First-principles data

ordered BiSbS1.5Te1.5 (R3m) by PBE+D3(BJ) -> volume 28 Å³/atom
CeNO4 (Cmcm), +3% uniaxial strain parallel to [100] by DFT-PBE -> largest spin moment on one atom 0.566 μB, energy relative to the unstrained cell 2.027 meV/atom, uniaxial stress, positive in tension 1.425 GPa
Si2GeO6 (C222), -1.5% (100) biaxial strain by DFT-PBEsol -> energy relative to the unstrained cell 3.511 meV/atom, mean in-plane stress, positive in tension -2.373 GPa
LiCuAl2 (P-3m1), same cell size and shape as PdCuAl2 by DFT-PBEsol -> mean distance to the nearest neighbour 2.460 Å, mean distance from the Li site to its 8 nearest neighbours 2.628 Å